Formula; Space group; Theory; Result
Cl6RaRu; C2/c, #15; HSE06; theoretical band gap 1.95 eV
ScTiMo2C3; Cm; r2SCAN; mean imaginary dielectric constant ε₂ due to interband transitions at wavelengths of 800 to 2500 nm 37
Ga2LaPdPt; P4/nmm, #129; r2SCAN; volume per atom 19.6 Å³/atom
SrCaPd; P21/m; r²SCAN+rVV10; volume per atom 33.8 Å³/atom